C18H14O2S2 in #2 (at 1 GPa) was studied in HISS, where its calculated energy gap equals 1.40 eV. CoNi5Si6 in #25 was studied in mBEEF, where its calculated energy gap equals 0.00 eV. barium nickel trioxide in #221 was studied in HSE12s, where its calculated energy gap equals 0.00 eV. Within DD-RSH-CAM+SOC, SnPt2S3Se3 in #156 is found to have a calculated energy gap of 0.98 eV. Zr4NiPtGe2Si2 in Cm was studied in DFT (r2SCAN), where its calculated energy gap equals 0.00 eV. Within hybrid DFT (HSE06), HfZrTi2O8 in Pm is found to have a calculated energy gap of 4.74 eV. Ba3SrCu4O8 in Cm (+1% biaxial strain in the (010) plane) was studied in PBEsol+U+D3(BJ), where its calculated energy gap equals 0.00 eV. Within EV93, Mg2SnSiN4 in I-42m (at 3 GPa) is found to have a calculated energy gap of 1.81 eV.